{"compound": "Pd3PtPb4", "space_group": "Pm, #6", "method": "PET-MAD-S 1.6 (machine-learned potential)", "heat of formation [eV atom⁻¹]": -0.3}
{"compound": "In4C3", "space_group": "R-3m, #166", "method": "BLYP", "heat of formation [eV atom⁻¹]": 0.9}
{"compound": "AsNO", "space_group": "P3_2, #145", "method": "r2SCAN meta-GGA", "heat of formation [eV atom⁻¹]": -0.2}
{"compound": "SrMg3S4", "space_group": "P4/mmm, #123", "method": "PET-OMAD-S (machine-learned potential)", "heat of formation [eV atom⁻¹]": -1.6}
{"compound": "ordered ZrAgAl0.25Ga0.75", "space_group": "Imm2, #44", "method": "HSE06 hybrid DFT", "heat of formation [eV atom⁻¹]": -0.4}
{"compound": "BaSrAl4O8", "space_group": "P-31m", "method": "DFT (PBEsol)", "heat of formation [eV atom⁻¹]": -3.1}
{"compound": "Pt4CuAl3", "space_group": "P4/mmm, #123", "method": "MACE-MPA-0 (machine-learned potential)", "heat of formation [eV atom⁻¹]": -0.8}
{"compound": "Sr2RhGaN", "space_group": "P4/mmm, #123", "method": "DFT-LDA", "heat of formation [eV atom⁻¹]": -0.7}
{"compound": "MgZn4Se3Te2", "space_group": "R3m", "method": "HSE06 hybrid DFT", "remark": "doubtful: it includes the strain energy of another functional's geometry", "heat of formation [eV atom⁻¹]": -0.8}
{"compound": "thorium(IV) phosphide", "space_group": "R-3m, #166", "method": "PBEsol+SOC", "remark": "doubtful: it includes the strain energy of another functional's geometry", "heat of formation [eV atom⁻¹]": -1.1, "observed": "Th3P4 (I-43d): formation enthalpy -273 kcal/mol (single crystal, 298 K)"}
{"compound": "Ta3W2Ni", "space_group": "P4/mmm, #123", "method": "HSE06 hybrid DFT", "heat of formation [eV atom⁻¹]": -0.1}
{"compound": "HfPtSi", "space_group": "Pnma, #62", "method": "PET-OMAD-S (machine-learned potential)", "heat of formation [eV atom⁻¹]": -1.2}
{"compound": "CdInGaSe2Te2", "space_group": "C2, #5", "method": "DFT (PBEsol)", "heat of formation [eV atom⁻¹]": -0.4}
{"compound": "LaAgCdAs2", "space_group": "P3m1", "method": "optB88-vdW", "heat of formation [eV atom⁻¹]": -0.7}
{"compound": "K2PdO3", "space_group": "C2/m", "method": "SOGGA11", "remark": "doubtful: it includes the strain energy of another functional's geometry", "heat of formation [eV atom⁻¹]": -0.3}
{"compound": "Mo2CrS2Se4", "space_group": "P3m1, #156", "method": "optB88-vdW", "remark": "not the ground state; doubtful", "heat of formation [eV atom⁻¹]": -0.7}